{"compound": "argutite (germanium(IV) oxide)", "system": "Ga–Ga complex (Ga_Ge–Ga_Ge), charge 0, spin 1, about Cs symmetry, nucleus: Ge with 6 O at 1.82 to 1.93 Å, 1.93 Å from the atom with the most spin", "method": "HSE06 hybrid DFT", "⁷³Ge quadrupolar coupling constant [MHz]": 19.2, "quadrupole asymmetry parameter": 0.56, "N↑ − N↓ in the atom's Voronoi cell [electrons]": -0.009, "atomic s spin population ρs (PAW sphere) [electrons]": -0.003, "p-orbital spin population in the atom's PAW sphere [electrons]": -0.008, "d-orbital spin population in the atom's PAW sphere [electrons]": -0.002}